* YRhBi [P-62m]: r2SCAN unscreened Drude plasma energy 2.29 eV, smallest principal value of unscreened ħω_p 1.95 eV, position of the lowest plasmon resonance 14.22 eV, solar absorptance of an opaque sample 51 %, T_lum (film thickness 10 nm) 30 %, spectral width of the hyperbolic regime 0.00 eV
* ScRu2Si (scandium ruthenium silicide) [P4/mmm]: r2SCAN unscreened Drude plasma energy 5.44 eV, smallest principal value of unscreened ħω_p 5.31 eV, position of the lowest plasmon resonance 1.24 eV, transparency bandwidth above the plasmon resonance 0.00 eV, solar absorptance of an opaque sample 50 %, T_lum (film thickness 10 nm) 31 %
* MgCuAl3 intermetallic [Pnma]: r2SCAN unscreened Drude plasma energy 5.43 eV, smallest principal value of unscreened ħω_p 4.26 eV, position of the lowest plasmon resonance 14.77 eV, LSPR quality factor −ε′/ε″ (λ = 633 nm) 0.38, solar absorptance of an opaque sample 26 %, T_lum (film thickness 10 nm) 10 %
* SrMg2Ag [Cmcm]: r2SCAN unscreened Drude plasma energy 4.56 eV, smallest principal value of unscreened ħω_p 3.77 eV, position of the lowest plasmon resonance 8.65 eV, LSPR quality factor −ε′/ε″ (λ = 633 nm) 0.38, solar absorptance of an opaque sample 28 %, T_lum (film thickness 10 nm) 26 %
* Ni3PtSi4 (nickel platinum silicide) [P21/m]: r2SCAN unscreened Drude plasma energy 4.60 eV, smallest principal value of unscreened ħω_p 3.69 eV, position of the lowest plasmon resonance 21.45 eV, solar absorptance of an opaque sample 48 %, T_lum (film thickness 10 nm) 24 %, spectral width of the hyperbolic regime 0.00 eV
* La5Pd2Ge5 (lanthanum palladium germanide) [C2/m]: r2SCAN unscreened Drude plasma energy 1.93 eV, smallest principal value of unscreened ħω_p 1.63 eV, position of the lowest plasmon resonance 13.52 eV, solar absorptance of an opaque sample 49 %, T_lum (film thickness 10 nm) 29 %, spectral width of the hyperbolic regime 0.00 eV
* BaAuZnSn2 intermetallic [I-4m2]: r2SCAN unscreened Drude plasma energy 4.77 eV, smallest principal value of unscreened ħω_p 4.44 eV, position of the lowest plasmon resonance 11.27 eV, solar absorptance of an opaque sample 43 %, T_lum (film thickness 10 nm) 18 %, spectral width of the hyperbolic regime 0.00 eV
* Pd5ZnIn2 intermetallic [Pbam]: r2SCAN unscreened Drude plasma energy 4.11 eV, smallest principal value of unscreened ħω_p 3.88 eV, LSPR quality factor −ε′/ε″ (λ = 633 nm) 0.72, solar absorptance of an opaque sample 33 %, T_lum (film thickness 10 nm) 29 %, spectral width of the hyperbolic regime 0.00 eV
* SrNiCu2 intermetallic [R-3m]: r2SCAN unscreened Drude plasma energy 4.83 eV, smallest principal value of unscreened ħω_p 3.03 eV, position of the lowest plasmon resonance 6.77 eV, LSPR quality factor −ε′/ε″ (λ = 633 nm) 0.29, solar absorptance of an opaque sample 42 %, T_lum (film thickness 10 nm) 34 %
* Ba2NdIrO6 (barium neodymium iridium oxide) [Fm-3m]: r2SCAN unscreened Drude plasma energy 1.92 eV, position of the lowest plasmon resonance 0.96 eV, transparency bandwidth above the plasmon resonance 1.49 eV, solar absorptance of an opaque sample 79 %, T_lum (film thickness 10 nm) 85 %, mean ε2 over 800–2500 nm (interband only, no Drude term) 0.21
* ZrTiAl2 [P4/mmm]: r2SCAN unscreened Drude plasma energy 3.77 eV, position of the lowest plasmon resonance 16.20 eV, solar absorptance of an opaque sample 43 %, T_lum (film thickness 10 nm) 27 %, mean ε2 over 800–2500 nm (interband only, no Drude term) 38
* CaIr2Ge2 (calcium iridium germanide) [P4/nmm]: r2SCAN unscreened Drude plasma energy 4.04 eV, smallest principal value of unscreened ħω_p 2.19 eV, position of the lowest plasmon resonance 18.52 eV, LSPR quality factor −ε′/ε″ (λ = 633 nm) 0.35, solar absorptance of an opaque sample 41 %, T_lum (film thickness 10 nm) 31 %
* GeIrSe4 [C2/m]: r²SCAN+rVV10 unscreened Drude plasma energy 2.47 eV, smallest principal value of unscreened ħω_p 1.84 eV, position of the lowest plasmon resonance 1.23 eV, transparency bandwidth above the plasmon resonance 0.00 eV, solar absorptance of an opaque sample 62 %, T_lum (film thickness 10 nm) 39 %
* Cu5Au7Sn intermetallic [Imm2]: r2SCAN unscreened Drude plasma energy 5.19 eV, smallest principal value of unscreened ħω_p 4.57 eV, LSPR quality factor −ε′/ε″ (λ = 633 nm) 0.96, solar absorptance of an opaque sample 25 %, T_lum (film thickness 10 nm) 29 %, spectral width of the hyperbolic regime 0.00 eV
* SrMgRu2Ge2 (strontium magnesium ruthenium germanide) [P4mm]: r2SCAN unscreened Drude plasma energy 2.13 eV, smallest principal value of unscreened ħω_p 0.88 eV, position of the lowest plasmon resonance 15.58 eV, solar absorptance of an opaque sample 54 %, T_lum (film thickness 10 nm) 31 %, spectral width of the hyperbolic regime 0.04 eV
* Ti2Ta4W intermetallic [P-1]: r2SCAN unscreened Drude plasma energy 4.55 eV, smallest principal value of unscreened ħω_p 4.33 eV, position of the lowest plasmon resonance 21.21 eV, LSPR quality factor −ε′/ε″ (λ = 633 nm) 0.26, solar absorptance of an opaque sample 35 %, T_lum (film thickness 10 nm) 30 %